First-principles data

copper iridium fluoride CuIrF6 in P-1, (010)-oriented surface, outermost layer F, subsurface 2 F, from the bulk band edges by HSE06 -> VBM depth below vacuum 8.92 eV